DFT results

## AlN, Y<sub>Al</sub>-Hf<sub>Al</sub>, charge -1, spin 1, about Cs symmetry, nucleus: N with 3 Al at 1.86 to 1.88 Å, 1 Hf at 2.12 Å and 1 Y at 2.97 Å, 2.12 Å from the atom with the most spin
r2SCAN on HSE06 geometries results
quadrupole coupling eQVzz/h of ¹⁴N: -0.92 MHz
net spin on the atom (in its Voronoi cell): 0.105 electrons